DFT results

Within r2SCAN+U, Tl$_2$CoFeO$_6$ (space group R3, No. 146) is found to have a magnetic moment of 0.50 μB/atom.
Ca$_2$TiO$_4$ (space group Pmc2$_1$, No. 26) was studied in DFT (r2SCAN), where its magnetic moment equals 0.00 μB/atom.
NbMoTe$_4$ (space group Cm, No. 8) was studied in rev-vdW-DF2, where its magnetic moment equals 0.00 μB/atom.
Sn$_5$O$_2$(PO$_4$)$_2$ (space group C2, No. 5) was studied in DFT (r2SCAN), where its magnetic moment equals 0.00 μB/atom.
Sr$_2$ZnO$_2$I$_2$ (space group C2/m, No. 12) was studied in r2SCAN+rVV10, where its magnetic moment equals 0.00 μB/atom.
RbBaInI$_4$ (space group I2$_1$2$_1$2$_1$, No. 24) was studied in r2SCAN+rVV10, where its magnetic moment equals 0.00 μB/atom.
Yb2GaSi2 (space group P4/mbm) was studied in DFT (r2SCAN), where its magnetic moment equals 0.00 μB/atom.
Within DFT (r2SCAN), Na$_3$Li$_4$Mg$_3$Cl$_{13}$ (space group P6$_3$, No. 173) is found to have a magnetic moment of 0.00 μB/atom.